First-principles data

Crystal & Space group & Case & Functional & Remark & Result \\
\hline
cubic BAs & F-43m, cubic & Co_B, 1 × 10^20 defects per cm^3, each with charge -1 and 3 unpaired electrons, no phonon scattering by free carriers & r²SCAN + T-matrix and Boltzmann transport & this method missed its lab check on dopants that give free carriers; leaves out scattering by the defect's spin or reorientation & average defect scattering rate of 1.5 THz phonons from the force-constant difference alone 0.20 ns⁻¹; average defect scattering rate of 2 THz phonons from the force-constant difference alone 0.66 ns⁻¹; average defect scattering rate of 3 THz phonons from the force-constant difference alone 4.5 ns⁻¹; average defect scattering rate of 4 THz phonons from the force-constant difference alone 43 ns⁻¹; average defect scattering rate of 6 THz phonons from the force-constant difference alone 57 ns⁻¹; average defect scattering rate of 8 THz phonons from the force-constant difference alone 30 ns⁻¹ \\
rutile SnO2 & P42/mnm, tetragonal & Na_Sn, q = -3, n_def = 1 × 10²⁰ cm⁻³, no scattering by free carriers & PBEsol (partly with r²SCAN force constants) + T-matrix and Boltzmann transport & the same calculation in r2SCAN missed its lab check on dopants that give free carriers; the defect's scattering is probably a little low; the change in the bonds probably reaches beyond the atoms calculated & average defect scattering rate of 1.5 THz phonons from the force-constant difference alone 1.9 ns⁻¹; average defect scattering rate of 2 THz phonons from the force-constant difference alone 14 ns⁻¹; average defect scattering rate of 3 THz phonons from the force-constant difference alone 98 ns⁻¹; average defect scattering rate of 4 THz phonons from the force-constant difference alone 140 ns⁻¹; average defect scattering rate of 6 THz phonons from the force-constant difference alone 150 ns⁻¹; average defect scattering rate of 8 THz phonons from the force-constant difference alone 110 ns⁻¹ \\
Si-I & - & Li_i, q = +1, n_def = 1 × 10²⁰ cm⁻³, no scattering by free carriers & r²SCAN + T-matrix and Boltzmann transport & this method missed its lab check on dopants that give free carriers & average defect scattering rate of 1 THz phonons from the force-constant difference alone 0.0059 ns⁻¹; average defect scattering rate of 1.5 THz phonons from the force-constant difference alone 0.034 ns⁻¹; average defect scattering rate of 2 THz phonons from the force-constant difference alone 0.12 ns⁻¹; average defect scattering rate of 3 THz phonons from the force-constant difference alone 1.2 ns⁻¹; average defect scattering rate of 4 THz phonons from the force-constant difference alone 14 ns⁻¹; average defect scattering rate of 6 THz phonons from the force-constant difference alone 43 ns⁻¹ \\
wurtzite ZnO & P63mc & Fe on Zn's site, charge +1, 5 unpaired electrons, no free-carrier scattering, 1e20 defects/cm³ & HSE06 (partly with r²SCAN force constants) + T-matrix and Boltzmann transport & the same calculation in r2SCAN missed its lab check on dopants that give free carriers; the defect's scattering is probably a little low; leaves out scattering by the defect's spin or reorientation & average defect scattering rate of 1.5 THz phonons from the force-constant difference alone 0.22 ns⁻¹; average defect scattering rate of 2 THz phonons from the force-constant difference alone 0.73 ns⁻¹; average defect scattering rate of 3 THz phonons from the force-constant difference alone 6.1 ns⁻¹; average defect scattering rate of 4 THz phonons from the force-constant difference alone 12 ns⁻¹ \\
4H-SiC & - & Na_C, 4H, C(h) site, q = +3, Na off-site in an interstitial-vacancy-like geometry, no phonon-carrier scattering, n_def = 1e20 cm⁻³ & PBEsol (partly with r²SCAN force constants) + T-matrix and Boltzmann transport & the same calculation in r2SCAN missed its lab check on dopants that give free carriers; the defect's scattering is probably a little low; from a small supercell, whose images affect the defect strongly; rough, as a distortion around the defect is nearly unstable & average defect scattering rate of 2 THz phonons from the force-constant difference alone 3.3 ns⁻¹; average defect scattering rate of 3 THz phonons from the force-constant difference alone 250 ns⁻¹; average defect scattering rate of 4 THz phonons from the force-constant difference alone 250 ns⁻¹; average defect scattering rate of 6 THz phonons from the force-constant difference alone 56 ns⁻¹; average defect scattering rate of 8 THz phonons from the force-constant difference alone 150 ns⁻¹; average defect scattering rate of 12 THz phonons from the force-constant difference alone 150 ns⁻¹ \\
zinc-blende AlP & F-43m & Mg on Al's site, charge -1, no free-carrier scattering, 1e20 defects/cm³ & r²SCAN + T-matrix and Boltzmann transport & this method missed its lab check on dopants that give free carriers; the defect's scattering is probably a little low & average defect scattering rate of 1 THz phonons from the force-constant difference alone 0.043 ns⁻¹; average defect scattering rate of 1.5 THz phonons from the force-constant difference alone 0.24 ns⁻¹; average defect scattering rate of 2 THz phonons from the force-constant difference alone 0.95 ns⁻¹; average defect scattering rate of 3 THz phonons from the force-constant difference alone 20 ns⁻¹; average defect scattering rate of 4 THz phonons from the force-constant difference alone 78 ns⁻¹; average defect scattering rate of 6 THz phonons from the force-constant difference alone 42 ns⁻¹ \\
bixbyite In2O3 & Ia-3 & Be on In's site, C2-symmetric In site, charge -1, Be relaxed off the site, no free-carrier scattering, 1e20 defects/cm³ & PBEsol (partly with r²SCAN force constants) + T-matrix and Boltzmann transport & the same calculation in r2SCAN missed its lab check on dopants that give free carriers; the defect's scattering is probably a little low & average defect scattering rate of 0.5 THz phonons from the force-constant difference alone 0.053 ns⁻¹; average defect scattering rate of 1 THz phonons from the force-constant difference alone 0.95 ns⁻¹; average defect scattering rate of 1.5 THz phonons from the force-constant difference alone 6.6 ns⁻¹; average defect scattering rate of 2 THz phonons from the force-constant difference alone 35 ns⁻¹; average defect scattering rate of 3 THz phonons from the force-constant difference alone 82 ns⁻¹; average defect scattering rate of 4 THz phonons from the force-constant difference alone 91 ns⁻¹ \\
cubic GaAs & - & Fe_Ga, 1×10^20 uncharged defects per cm³, each with 5 unpaired electrons & PBEsol (partly with r²SCAN force constants) + T-matrix and Boltzmann transport & the same calculation in r2SCAN missed its lab check; leaves out scattering by the defect's spin or reorientation; the change in the bonds probably reaches beyond the atoms calculated & average defect scattering rate of 0.5 THz phonons from the force-constant difference alone 0.029 ns⁻¹; average defect scattering rate of 1 THz phonons from the force-constant difference alone 0.59 ns⁻¹; average defect scattering rate of 1.5 THz phonons from the force-constant difference alone 4.3 ns⁻¹; average defect scattering rate of 2 THz phonons from the force-constant difference alone 16 ns⁻¹; average defect scattering rate of 3 THz phonons from the force-constant difference alone 30 ns⁻¹; average defect scattering rate of 4 THz phonons from the force-constant difference alone 6.2 ns⁻¹ \\